| Compound | Case | Method | Remark | net Co GPC at 100 °C [atoms/nm²] | net Si GPC at 100 °C [atoms/nm²] | net Co GPC at 400 °C [atoms/nm²] | net Si GPC at 400 °C [atoms/nm²] |
|---|---|---|---|---|---|---|---|
| thermal atomic layer deposition of CoSi2 from Co(CO)3(NO) followed by Si2H6 on the mixed Co/Si-terminated CoSi2(110) surface | doses: 10 Pa for 2 s then 100 Pa for 10 s, with 5 s purges | a mean-field microkinetic model on rev-vdW-DF2 (worse than guessing on published processes) | this model missed its lab check; the model has no sink for the precursor's carbon, so any that stays limits growth; saturation is unsure, as dense layers rebuild the surface; no growth of CoSi2, with solid Si3N4 favoured; that may be false, as this functional puts deposition too far uphill; not yet steady | 0.00 | 0.0097 | 0.013 | 0.027 |